Calculated properties

crystal  symmetry  theory  calculated density [g/cm^3]  ⟨dNN⟩ [Å]  length of lattice vector a [Å]  avg. distance from S to its 6 NNs [Å]  avg. distance from Se to its 6 NNs [Å]
ordered SrSe0.75S0.25  Pm-3m  DFT-PBEsol  4.421  3.075  6.151  3.075  3.075